DFT results

LiTlGeF₆ in P312 was studied in DFT-HSE06, where its theoretical band gap equals 6.36 eV.
Within rev-vdW-DF2, TaNb₂Mo₅ in I4/mmm (-1% biaxial strain parallel to (001)) is found to have a N(E) within ~0.2 eV of EF of 0.542 states/eV per atom, a strain energy per atom of 4.596 meV/atom and a mean biaxial stress (tension positive) of -4.588 GPa.
Cd₃HgZn₂TeSe₅ in Cm was studied in Stillinger-Weber (force field), where its arithmetic mean of the Voigt and Reuss shear moduli equals 28.31 GPa, its Young's modulus (Voigt–Reuss–Hill average) equals 72.96 GPa, its Γ-point frequency of the computational cell's topmost phonon branch equals 303.4 cm-1, its enthalpy of mixing ΔH_mix from the Cm end members Cd₃HgZn₂Te₆ and Cd₃HgZn₂Se₆ equals 0.209 meV/atom, its Poisson's ratio from the Hill-averaged bulk and shear moduli equals 0.288 and its longitudinal acoustic velocity (polycrystalline average) equals 3.953 km s⁻¹.
BeHgCdTe3 in Imm2 (on the lattice of BeHgZnTe3) was studied in MACE-MPA-0 (machine-learned potential), where its lowest Γ-point phonon frequency excluding acoustic modes (imaginary reported as negative) equals 18.87 cm-1.
As₄O₇ in P-1 was studied in HSE06+D3(BJ), where its theoretical minimum direct energy gap equals 3.966 eV.
Na₂LiInBrCl₅ in P1 was studied in DFT-PBEsol, where its electron effective mass equals 0.75 m₀.
Within DFT-HSE06, alpha-zinc pyrovanadate is found to have a theoretical band gap of 4.28 eV.
Within DFT-r2SCAN, AuCuInGaSe₄ in I-4 is found to have a compression modulus of 64 GPa.
Within WC, BaNi₂Cu₃ in P6/mmm is found to have a N(E) within ~0.2 eV of EF of 0.484 states/eV per atom.
Ac₂NTeI in C2/m was studied in PET-MAD-S 1.6 (machine-learned potential), where its compression modulus equals 29 GPa.
Ge₂Si in P3m1 was studied in DFT-r2SCAN, where its lattice parameter along the a axis equals 3.950 Å, its c lattice constant equals 9.673 Å, its density equals 4.404 g cm⁻³, its avg. NN distance rNN equals 2.407 Å, its minimum first-shell distance around Si equals 2.396 Å and its d_max from Si to its first coordination shell equals 2.413 Å.
ordered Mg₀.₂₅Zn₀.₇₅S in P3m1 was studied in DFT-r2SCAN, where its volume equals 20.3 A^3/atom.
V6Mo3Al2Zn in Immm was studied in DFT-HSE06, where its compression modulus equals 202 GPa.
Within EAM (force field), Ni5Pd in R32 (remark: without LO-TO splitting) is found to have a maximum zone-center phonon frequency (no LO-TO splitting) of 285 cm-1.
Within HISS, Ta₃Pt₄ in I4/mmm is found to have a N(E) within ~0.2 eV of EF of 0.309 states/eV per atom.
SnGeSi₄ in I-4m2 (shear strain of +3.6% between the [110] and [001] directions) was studied in GFN1-xTB (tight binding), where its strain energy per atom equals 3.585 meV/atom and its σ_shear equals 1.354 GPa.